First-principles data

| Formula | Space group | System | Functional | Remark | Result | experiment |
|---|---|---|---|---|---|---|
| antimony telluride | #166 | isolated sheet, thickness 1 layer | LDA | doubtful: it includes the strain energy of another functional's geometry | enthalpy of formation -0.05 eV/atom | - |
| Co4SiV | Pmc21 | - | GGA-PBEsol | - | enthalpy of formation -0.37 eV/atom | - |
| AlBN2 | P3m1 | (11-20) surface, 7.1 Å film | LAK | - | conduction band minimum below the vacuum level 2.33 eV | - |
| hexagonal close-packed aluminum | - | (10-10)-oriented surface, thickness t = 14.8 Å | r²SCAN | doubtful: it includes the strain energy of another functional's geometry | surface formation energy 0.93 J/m^2 | Al (fcc, Fm-3m): mean surface energy = 1.169 J/m² (polycrystal, ultrasonic measurement) |
| ZnPb | Pm-3m | (110) surface, 15.5 Å film | r²SCAN | doubtful: it includes the strain energy of another functional's geometry | surface formation energy 0.38 J/m^2 | - |
| chalcopyrite copper aluminum disulfide | - | Si substitutional on Al, 1 of 8 replaced | GGA-PBE | - | ΔE_sub 2.87 eV | - |
| corundum-type indium oxide | - | (0001)-oriented surface, thickness t = 4.8 Å | HSE06@PBE | - | VBM depth below vacuum 6.78 eV | In2O3 (Ia-3): ionisation energy = 8.15 eV |
| carbon | #148 | - | GGA-PBE | - | theoretical band-gap energy 3.57 eV | C (diamond, Fd-3m): band gap = 5.47 eV (300 K) |